potassium gold sulfide K3AuS3 (Immm, #71)
functional: r2SCAN+rVV10
volume: 26.5 Å³ per atom

magnesium beryllium chloride MgBeCl4 (Cmcm, #63)
functional: DFT-LDA
reflectance at 58.4 nm by TDDFT: 8.5 %
reflectance at 30.4 nm by TDDFT: 0.31 %
depth of absorption at 58.4 nm by TDDFT: 12.4 nm
depth of absorption at 30.4 nm by TDDFT: 331.2 nm
depth of absorption at 30.4 nm over that at 58.4 nm: 26.8

intermetallic K2Au (Cmcm, #63)
functional: r2SCAN, for the best-conducting or the mean polarisation
remark: above a zero of ε1 at 1.64 eV that is too damped to count
energy of the lowest plasmon for the best-conducting or the mean polarisation: 2.22 eV

thorium magnesium carbide ThMg3C (Cmcm, #63)
functional: DFT (PBEsol)
magnetic moment: 0.00 μB per atom

BaAlH5 (Pna21)
functional: r2SCAN, of the electrons alone, at long wavelengths
refractive index: 2.081
birefringence: 0.026

niobium cobalt germanide Nb4CoGe (P4/mcc, #124)
functional: isotropic Eliashberg theory in r2SCAN
superconducting temperature by isotropic Eliashberg theory: 3.9 K

Ta3O7F (Cmm2, #35)
functional: r2SCAN+rVV10
remark: without LO-TO splitting
highest zone-center phonon: 904 cm⁻¹

intermetallic La2YAl (P4/mmm, #123)
functional: r2SCAN meta-GGA
magnetic moment: 0.00 μB per atom

cubic Hf3N4 (I-43d), carriers: electrons
functional: HSE06 hybrid DFT
least vertical distance from the electrons' band to the next, near its edge, in HSE06: 0.00 eV
least vertical distance from the electrons' band to the next, near its edge, in HSE06, up to 5 eV: 0 eV

RbTi2N3 (P-3m1)
functional: r2SCAN meta-GGA
formation energy: -1.33 eV per atom

NbC (P63/mmc)
functional: r2SCAN meta-GGA
density: 7.77 g/cm³
cohesive energy: 7.65 eV/atom
states at Fermi level: 0.241 per eV per atom
measured: NbC (B1 (rock salt), Fm-3m): density = 7.78 g/cm³; NbC (Fm-3m): cohesive energy = 384 kcal/mol

thallium copper sulfide TlCuS (P4/nmm, #129)
functional: r2SCAN meta-GGA
density: 7.79 g/cm³
energy above competing phases: 22 meV/atom
cohesive energy: 3.31 eV/atom

intermetallic Be5Zn (F-43m, #216)
functional: r2SCAN meta-GGA
volume: 9.0 Å³ per atom

CaGaSiH (P3m1, #156)
functional: r2SCAN+rVV10
formation energy: -0.48 eV per atom

rubidium hexafluorohafnate(IV) (P-3m1, #164)
functional: r2SCAN meta-GGA
static dielectric constant: 7.6

caesium antimony iodide (P-3m1, #164)
functional: HSE06 hybrid DFT
calculated least direct gap: 1.87 eV

OsSe2 (Pnnm)
functional: HSE06 hybrid DFT
calculated least direct gap: 1.15 eV

indium aluminum arsenide InAlAs2 (R3m, #160)
functional: r2SCAN+rVV10 with independent particles and r2SCAN+rVV10's gap, where absorption reaches 1 per μm
photon energy at which absorption reaches 1 per μm: 1.25 eV

tungsten molybdenum oxide WMoO4 (P21, #4)
functional: r2SCAN, for the best-conducting or the mean polarisation
energy of the lowest plasmon for the best-conducting or the mean polarisation: 2.23 eV

potassium cobalt selenide K6CoSe4 (P63mc, #186)
functional: r2SCAN+rVV10
largest atomic moment: 2.42 μB
magnetisation: 0.00 T
lead of parallel spins over the best other order: -2 meV per magnetic atom

strontium bismuth tantalum oxide Sr2BiTaO6 (Cmc21, #36)
functional: DD-r2SCANH with spin-orbit coupling
excess of the least direct gap over the band gap by DD-r2SCANH: 0.02 eV

NHF6 (I-4m2)
functional: r2SCAN+rVV10
magnetic moment: 0.00 μB per atom

lanthanum actinium chromium sulfide LaAcCrS4 (I4mm, #107)
functional: HSE06 hybrid DFT
calculated least direct gap: 1.21 eV

intermetallic ErCd2Ga2 (I4/mmm, #139)
functional: r2SCAN meta-GGA
density: 8.54 g/cm³
energy above competing phases: 75 meV/atom
states at Fermi level: 0.21 per eV per atom